optB88-vdW on rev-vdW-DF2 geometries predicts that an ordered monolayer of the phosphonic acid C10H6F17O3P (R-PO(OH)2 → RPO3H* + ½ H2, R = 1H,1H,2H,2H-perfluorodecyl) on bare WC(0001), ending in W (areal density 2.73 nm⁻², 1-molecule supercell) (remark: not checked against measurements) has a reaction energy per molecule (from the uncoated surface and the gas, negative if favourable) of -3.78 eV. r²SCAN+rVV10 predicts that the reaction Zr* + 4 F* + 3 Htfac(g) → ZrF(tfac)3(g) + 3 HF(g) (tfac = trifluoroacetylacetonate) at the added Zr atom (originally bonded to 6 F) on β-ZrF4(100) with one added ZrF4 unit (1.54 nm² cell) (remark: this method missed its lab check on which materials etch) has an overall reaction energy per atom removed of 1.70 eV. RPBE predicts that diffusion of the pair of substitutional Ag and a vacancy on Ni sites along the Σ5 (310)[001] symmetric tilt grain boundary in CsCl-type NiAl (remark: not checked against measurements; a lower path may exist) has a migration barrier (along [001]) of 1.90 eV. r²SCAN gives an O atom (bonded to 3 In and 1 Ga at 2.07 to 2.51 Å) in a-In-Ga-O (cation ratio In:Ga = 3:1) (quenched sample no. 8, free of defects) (remark: such values missed their lab check; a learned potential made the glass) a quadrupole coupling C_Q of ¹⁷O of 2.83 MHz and a field-gradient asymmetry η of 0.53. rev-vdW-DF2 gives Mo(NH₃)(PF₃)* → Mo(NH₂)(PF₃)* + H* on the Mo/N-terminated β-Mo₂N(001) surface (remark: this method puts whole depositions too far uphill) a reaction energy (each species adsorbed separately) of -1.15 eV. PBEsol on HSE06 geometries predicts that Al replacing Si adjacent to Hf replacing Si in β-Si₃N₄ (net charge 0, electron spin 1/2, roughly Cs local symmetry) has a net spin on all the Al atoms of 0.00 electrons, a net spin on all the Hf atoms of 0.00 electrons, a net spin on all the N atoms of 0.99 electrons and a net spin on all the Si atoms of 0.01 electrons. r²SCAN gives an O atom (bonded to 4 In; 3.45 Å from the defect) at an O vacancy with one H 3.3 Å away (charge -1; as H on metal; the missing O was bonded to 3 In; the metals nearest to the vacant site are In at 1.4 Å, In at 1.9 Å, In at 2.3 Å, In at 3.1 Å and In at 3.8 Å) in amorphous In2O3 (remark: not checked against measurements; a learned potential made the glass; metals trap two of the electrons, and in HSE06 such forms are almost never as stable as charge +1; without the cell's charged background, about 0.2 eV higher per unit of positive charge; with the core hole its sign may differ) an initial-state O 1s binding-energy shift (relative to its element's mean in the defect-free film) of 0.11 eV and an initial-state O 1s binding-energy shift (relative to the same atom without the defect) of 0.07 eV. ωB97M-V//ωB97X-D3(BJ) predicts that the gas-phase reaction Ru(cyclo[CHCHCHCHN])(EtCp) + Si(NH2)4 → Ru(cyclo[CHCHCHCHN])(NHSi(NH2)3) + EtCpH (second reactant: a molecular model of an amino group; surface modeled: silicon nitride; EtCpH: 1-ethylcyclopentadiene) (remark: not checked against measurements; the saddle lies below the separated products; another of the model's groups binds in the highest saddle, which may lie too low) has an activation enthalpy at 298 K (from separated reactants, singlet path) of 191.1 kJ/mol.